Simulation summary

We ran r2SCAN on Mg2In8Sn (space group P4/mmm, No. 123) and found that its resistivity times mean free path along worst axis is 12.2 ×10⁻¹⁶ Ω m².

When AgMg5S6 (space group C2/m, No. 12) is calculated with r2SCAN, the resistivity times mean free path along worst axis is 148 ×10⁻¹⁶ Ω m².

When Sc5Sn3 (space group I4/mcm, No. 140) is calculated with r2SCAN, the resistivity times mean free path along worst axis is 88.0 ×10⁻¹⁶ Ω m² and the spin polarisation of current is -17 %.

We ran r2SCAN on ScRhIrSn (space group I-4m2) and found that its resistivity times mean free path along worst axis is 67.7 ×10⁻¹⁶ Ω m².

When Ni3Pd2Pt (space group P-1, No. 2) is calculated with r2SCAN, the resistivity times mean free path along worst axis is 12.9 ×10⁻¹⁶ Ω m² and the spin polarisation of current is 50 %.

We ran r2SCAN on FeIr2 (space group P-3m1) and found that its resistivity times mean free path along worst axis is 12.2 ×10⁻¹⁶ Ω m².

When Sr2AgZn4Ga3 (space group P-4m2) is calculated with r2SCAN, the resistivity times mean free path along worst axis is 20.5 ×10⁻¹⁶ Ω m².

When Mg (space group I4/mmm) is calculated with r2SCAN, the resistivity times mean free path along worst axis is 9.78 ×10⁻¹⁶ Ω m².

We ran r2SCAN+rVV10 on La5Sb4As (space group I4/mmm, No. 139) and found that its resistivity times mean free path along worst axis is 276 ×10⁻¹⁶ Ω m².

We ran r2SCAN on GaTi4Se8 (space group R-3m) and found that its resistivity times mean free path along worst axis is 215 ×10⁻¹⁶ Ω m² and its spin polarisation of current is 27 %.

We ran r2SCAN on PaPSe (space group I4/mmm) and found that its resistivity times mean free path along worst axis is 171 ×10⁻¹⁶ Ω m².

When Y2Rh3PtSi4 (space group P-4m2, No. 115) is calculated with r2SCAN, the resistivity times mean free path along worst axis is 42.4 ×10⁻¹⁶ Ω m².

When GdCo9Si4 (space group I4/mcm, No. 140) is calculated with r2SCAN, the resistivity times mean free path along worst axis is 30.7 ×10⁻¹⁶ Ω m² and the spin polarisation of current is 96 %.

When CaMgPd2Ge2 (space group P-3m1) is calculated with r2SCAN, the resistivity times mean free path along worst axis is 32.0 ×10⁻¹⁶ Ω m².

When Ti4N3 (space group Cmmm, No. 65) is calculated with r2SCAN, the resistivity times mean free path along worst axis is 14.0 ×10⁻¹⁶ Ω m².

We ran r2SCAN on ThNiSi (space group I4_1md, No. 109) and found that its resistivity times mean free path along worst axis is 22.0 ×10⁻¹⁶ Ω m².

We ran r2SCAN on La2Ni2InAl (space group Cm, No. 8) and found that its resistivity times mean free path along worst axis is 29.9 ×10⁻¹⁶ Ω m².

We ran r2SCAN on Ba8IrAg2Au (space group P2/m, No. 10) and found that its resistivity times mean free path along worst axis is 58.0 ×10⁻¹⁶ Ω m².

We ran r2SCAN on YCo2Al (space group Pmma, No. 51) and found that its resistivity times mean free path along worst axis is 38.7 ×10⁻¹⁶ Ω m² and its spin polarisation of current is 41 %.

When La2Zn4SnGe3 (space group P-4m2, No. 115) is calculated with r2SCAN, the resistivity times mean free path along worst axis is 93.1 ×10⁻¹⁶ Ω m².

We ran r2SCAN on Pt4Cu3 (space group R3) and found that its resistivity times mean free path along worst axis is 17.4 ×10⁻¹⁶ Ω m².

We ran r2SCAN on Rh5Ir6Zn (space group Immm, No. 71) and found that its resistivity times mean free path along worst axis is 12.1 ×10⁻¹⁶ Ω m².

When Ag3Cr2O8 (space group Cmce, No. 64) is calculated with r2SCAN, the resistivity times mean free path along worst axis is 480 ×10⁻¹⁶ Ω m² and the spin polarisation of current is -67 %.

We ran r2SCAN on NdNiIn4 (space group Cmcm, No. 63) and found that its resistivity times mean free path along worst axis is 30.9 ×10⁻¹⁶ Ω m².